DFT results

| Crystal | Symmetry | Case | Theory | Result | lab value |
|---|---|---|---|---|---|
| NiSb<sub>2</sub>O<sub>6</sub> | P4<sub>2</sub>/mnm, #136 | - | r²SCAN+U | mass per unit volume 6.58 g/cc; decomposition energy ΔE<sub>d</sub> (compound minus competing phases) -163 meV/atom | - |
| La2CoVO6 | P21/c | - | DFT-r2SCAN | mass per unit volume 6.68 g/cc; decomposition energy ΔE<sub>d</sub> (compound minus competing phases) 37 meV/atom; E<sub>coh</sub> 6.41 eV/atom | - |
| IrSr<sub>2</sub>NaO<sub>6</sub> | P2<sub>1</sub>/c, #14 | - | DFT-r2SCAN | mass per unit volume 6.02 g/cc; decomposition energy ΔE<sub>d</sub> (compound minus competing phases) -13 meV/atom; E<sub>coh</sub> 4.84 eV/atom | - |
| Al<sub>11</sub>Rb<sub>3</sub>O<sub>18</sub> | P-3m1, #164 | - | r²SCAN+rVV10 | mass per unit volume 3.70 g/cc; decomposition energy ΔE<sub>d</sub> (compound minus competing phases) 54 meV/atom; E<sub>coh</sub> 6.08 eV/atom | - |
| Sc<sub>2</sub>Te<sub>2</sub>Se | C2/c, #15 | - | r²SCAN+rVV10 | mass per unit volume 5.02 g/cc; decomposition energy ΔE<sub>d</sub> (compound minus competing phases) 53 meV/atom; E<sub>coh</sub> 4.77 eV/atom | - |
| Zr4Ta4C7 | R3m | no spin | DFT-r2SCAN | mass per unit volume 10.21 g/cc; E<sub>coh</sub> 8.03 eV/atom; Fermi-level density of states 0.244 per eV per atom | - |
| NbVB3 | Cmcm | - | DFT-r2SCAN | mass per unit volume 6.38 g/cc; decomposition energy ΔE<sub>d</sub> (compound minus competing phases) 11 meV/atom; E<sub>coh</sub> 6.76 eV/atom; Fermi-level density of states 0.36 per eV per atom | - |
| WAcN<sub>3</sub> | P4mm, #99 | - | DFT-HSE06 | mass per unit volume 11.24 g/cc; decomposition energy ΔE<sub>d</sub> (compound minus competing phases) 19 meV/atom | - |
| Co7Zn4Si | Immm | - | DFT-r2SCAN | mass per unit volume 8.54 g/cc; decomposition energy ΔE<sub>d</sub> (compound minus competing phases) 88 meV/atom; E<sub>coh</sub> 3.67 eV/atom; Fermi-level density of states 0.49 per eV per atom | - |
| SnBiSe<sub>3</sub> | P2<sub>1</sub>/m, #11 | - | r²SCAN+rVV10 | mass per unit volume 6.76 g/cc; decomposition energy ΔE<sub>d</sub> (compound minus competing phases) 50 meV/atom; E<sub>coh</sub> 3.22 eV/atom; Fermi-level density of states 0.46 per eV per atom | - |
| Zn4B6O13 | I-43m | - | DFT-r2SCAN | mass per unit volume 4.26 g/cc; decomposition energy ΔE<sub>d</sub> (compound minus competing phases) -32 meV/atom; E<sub>coh</sub> 5.74 eV/atom | - |
| CsPd2As2 | Pnma | - | DFT-r2SCAN | mass per unit volume 5.70 g/cc; decomposition energy ΔE<sub>d</sub> (compound minus competing phases) 98 meV/atom; E<sub>coh</sub> 3.39 eV/atom; Fermi-level density of states 0.20 per eV per atom | - |
| TaVO5 | Pnma | - | r²SCAN+U | mass per unit volume 4.50 g/cc; decomposition energy ΔE<sub>d</sub> (compound minus competing phases) -36 meV/atom | - |
| MoScBaKO<sub>6</sub> | P4<sub>2</sub>/mmc, #131 | - | DFT-r2SCAN | mass per unit volume 5.18 g/cc; decomposition energy ΔE<sub>d</sub> (compound minus competing phases) 38 meV/atom; E<sub>coh</sub> 5.83 eV/atom | - |
| orthorhombic BaCl2 | Pnma | - | r²SCAN+rVV10 | mass per unit volume 3.99 g/cc; decomposition energy ΔE<sub>d</sub> (compound minus competing phases) -2892 meV/atom; E<sub>coh</sub> 4.65 eV/atom | density = 3.9 g/cm³ (given as relative density), cohesive energy = 1282 kJ/mol (298.15 K, enthalpy of atomisation at 298 K) |
| Pt<sub>2</sub>AsP<sub>3</sub> | Pm, #6 | - | r²SCAN+rVV10 | mass per unit volume 9.32 g/cc; E<sub>coh</sub> 5.01 eV/atom; Fermi-level density of states 0.018 per eV per atom | - |
| InGeAsO<sub>6</sub> | P-31c, #163 | - | r²SCAN+rVV10 | mass per unit volume 6.36 g/cc; decomposition energy ΔE<sub>d</sub> (compound minus competing phases) -14 meV/atom; E<sub>coh</sub> 4.75 eV/atom | - |
| CuNiSb<sub>2</sub> | P-3m1, #164 | - | DFT-r2SCAN | mass per unit volume 8.31 g/cc; decomposition energy ΔE<sub>d</sub> (compound minus competing phases) 14 meV/atom; E<sub>coh</sub> 3.54 eV/atom; Fermi-level density of states 0.35 per eV per atom | - |
| Ti<sub>19</sub>N<sub>21</sub> | Cm, #8 | - | DFT-r2SCAN | mass per unit volume 5.07 g/cc; decomposition energy ΔE<sub>d</sub> (compound minus competing phases) 44 meV/atom; E<sub>coh</sub> 6.58 eV/atom; Fermi-level density of states 0.31 per eV per atom | - |
| Ba<sub>4</sub>Sb<sub>2</sub>O | I4mm, #107 | - | DFT-r2SCAN | mass per unit volume 5.23 g/cc; decomposition energy ΔE<sub>d</sub> (compound minus competing phases) -60 meV/atom; E<sub>coh</sub> 4.09 eV/atom | - |
| Pm29CdN29S | P4/m | - | DFT-r2SCAN | mass per unit volume 7.87 g/cc | - |
| AgBa<sub>2</sub>O<sub>3</sub> | Cmcm, #63 | - | DFT-r2SCAN | mass per unit volume 6.53 g/cc; decomposition energy ΔE<sub>d</sub> (compound minus competing phases) -46 meV/atom; E<sub>coh</sub> 4.62 eV/atom | - |
| Ca4Ni11FeO16 | R-3m | - | r²SCAN+U | mass per unit volume 5.70 g/cc; decomposition energy ΔE<sub>d</sub> (compound minus competing phases) 70 meV/atom | - |
| Ra2Nb4O7 | I4/mmm | - | DFT-r2SCAN | mass per unit volume 7.98 g/cc; decomposition energy ΔE<sub>d</sub> (compound minus competing phases) 49 meV/atom; E<sub>coh</sub> 6.36 eV/atom; Fermi-level density of states 0.22 per eV per atom | - |
| ZrSeS | P-31m, #162 | - | r²SCAN+rVV10 | mass per unit volume 4.58 g/cc; E<sub>coh</sub> 5.58 eV/atom | - |
| KAs<sub>3</sub>O<sub>6</sub> | Pa-3, #205 | spin-restricted | DFT-r2SCAN | mass per unit volume 4.46 g/cc; E<sub>coh</sub> 3.97 eV/atom | - |
| TaZr<sub>3</sub>N<sub>4</sub> | Pm-3m, #221 | - | DFT-r2SCAN | mass per unit volume 9.09 g/cc; decomposition energy ΔE<sub>d</sub> (compound minus competing phases) 121 meV/atom; E<sub>coh</sub> 7.21 eV/atom; Fermi-level density of states 0.36 per eV per atom | - |
| Al<sub>24</sub>Mo<sub>9</sub>H | Cm, #8 | spin-restricted | DFT-r2SCAN | mass per unit volume 5.08 g/cc; E<sub>coh</sub> 4.45 eV/atom; Fermi-level density of states 0.105 per eV per atom | - |
| SbTe<sub>2</sub> | P-3m1, #164 | - | rev-vdW-DF2 | mass per unit volume 6.55 g/cc; decomposition energy ΔE<sub>d</sub> (compound minus competing phases) 59 meV/atom; Fermi-level density of states 0.67 per eV per atom | - |
| K4BeP2 | R-3m | - | DFT-r2SCAN | mass per unit volume 1.68 g/cc; decomposition energy ΔE<sub>d</sub> (compound minus competing phases) -64 meV/atom; E<sub>coh</sub> 2.52 eV/atom | - |
| MnThGeO6 | P312 | - | DFT-r2SCAN | mass per unit volume 7.09 g/cc; E<sub>coh</sub> 6.02 eV/atom | - |
| RuGe<sub>20</sub>Te<sub>2</sub> | P-3m1, #164 | - | r²SCAN+rVV10 | mass per unit volume 5.67 g/cc; decomposition energy ΔE<sub>d</sub> (compound minus competing phases) 41 meV/atom; E<sub>coh</sub> 4.05 eV/atom | - |